Computed values

compound; symmetry; system; measured; theory; formation energy [eV/atom]
ruthenium(III) bromide; #59; -; RuBr3 (phase not stated): formation enthalpy = -33 kcal/mol (298 K); r2SCAN+rVV10; -0.4
F₇SbXe; #11; -; -; r2SCAN+D4; -1.9
lithium manganese silicate; #8; -; -; r2SCAN+U; -2.6
Mo5GeB2; I4/mcm; -; -; r²SCAN; -0.3
double perovskite MgO₆OsSr₂; -; -; -; r²SCAN; -2.5
InNaTe₄Zn₂; #166; -; -; r²SCAN; -0.6
Ca2MgSb2; P4/mbm; no spin; -; r²SCAN; -0.8
CrO₆Sc₂W; #155; -; -; r²SCAN; -2.8
BeMn3O4; I-42m; -; -; r2SCAN+U; -2.2
sodium chloride; #160; -; NaCl (phase not stated): formation enthalpy = -411 kJ/mol, or -2.13 eV/atom (from Born-Haber cycle sum); DFT-LDA; -1.9
FeIr₅Mn₃Sc; #109; -; -; GGA-PBE; -0.3
RbVI3; P63/mmc; -; -; r2SCAN+U; -1.1
SnTi₃; #223; -; -; GGA-PBE; -0.3
Cd₂SiTe₄; #121; -; -; HSEsol; -0.3
Li₃N₂Ni₂; #25; -; -; r²SCAN; -0.3
S₄V₂Zr; #12; -; -; r2SCAN+D4; -1.5